According to PBE+U, Ga12IrGd4 (space group Im-3m, cubic) has a net spin moment of 0.00 μ_B/atom.